First-principles data

Task: estimate the r²SCAN result for an O atom (bonded to 1 In, 1 Ga and 1 Zn; 2.91 Å from the defect) at an O vacancy holding two H (charge +2; as one H on metal and a hydroxyl; the missing O was bonded to 2 In, 1 Ga and 1 Zn; nearest metals Ga at 1.9 Å, In at 2.2 Å, In at 2.6 Å, Zn at 2.6 Å and Zn at 3.5 Å) in low-density amorphous InGaZnO₄ (4.75 g/cm³) (remark: such values missed their lab check; a learned potential made the glass).
Answer: ¹⁷O NMR quadrupolar coupling parameter C_Q 6.39 MHz and η_Q 0.36